| Compound | Symmetry | Method | Result |
|---|---|---|---|
| tetragonal SrMg3GeN4 | I41/a | r2SCAN meta-GGA | bulk elastic modulus 121 GPa |
| orthorhombic MnRu2 | Cmcm | r2SCAN meta-GGA | nearest-neighbour spacing d(Ru–Ru) 2.63 angstrom; first-neighbor distance r(Mn–Ru) 2.64 angstrom |
| tetragonal MgPt6Sb | P4/mmm | r2SCAN meta-GGA | plasma energy 3.31 eV; rms electron group velocity at EF 3.62 ×10⁵ m/s; electrical resistivity times electron MFP 18.2 ×10⁻¹⁶ Ω m²; minimum plasma frequency 3.24 eV; largest intraband plasma frequency 3.35 eV; electrical resistivity times electron mean free path (ρ·λ) for transport along the best axis 17.7 ×10⁻¹⁶ Ω m² |
| tetragonal MgRuGe | P4/nmm | r2SCAN meta-GGA | Ru quadrupolar coupling constant CQ (absolute value) 64.5 MHz; position of the highest-frequency peak in the ruthenium NQR spectrum 19.3 MHz; Ge-site Vzz -2.53 ×10²¹ V/m²; EFG asymmetry parameter η at the Ge site 0.00; Ge quadrupolar coupling constant CQ (absolute value) 12.0 MHz; position of the highest-frequency peak in the germanium NQR spectrum 2.00 MHz |
| KBa4U3O12 | Im-3m | r2SCAN+U shifted to the HSE06 gap | energy at which direct absorption first reaches 10 per micrometre 5.91 eV; direct optical absorption coefficient α at λ = 589 nm 0.00 per μm; ideal solar conversion efficiency of a 0.5 micron thick PV cell without phonon-assisted absorption 0.0 % |
| monoclinic InGeF7 | P21 | r2SCAN meta-GGA | In-site Vzz 7.32 ×10²¹ V/m²; EFG asymmetry parameter η at the In site 0.50; In quadrupolar coupling constant CQ (absolute value) 137 MHz; position of the highest-frequency peak in the indium NQR spectrum 22.3 MHz; Ge-site Vzz -5.73 ×10²¹ V/m²; EFG asymmetry parameter η at the Ge site 0.13 |
| Hf6RuGa2 | P-62m | r2SCAN meta-GGA | λ at the reflectance dip 570 nm; reflectance at the dip minimum 46 % |
| orthorhombic MnSb4O6Cl2 | P212121 | r2SCAN+U | avg. spin mag. moment per Mn (own + induced) 5 μ_B |